DFT results

We ran WC on the AlLiO<sub>2</sub>(001) surface (P4<sub>1</sub>2<sub>1</sub>2, tetragonal) (9.4 Å slab) and found that its electron affinity is 2.55 eV.
We ran r2SCAN+D3(BJ) on a sheet of HfZr2Se6 (R-3) (4 layers) and found that its mean electron mass is 0.42 electron masses.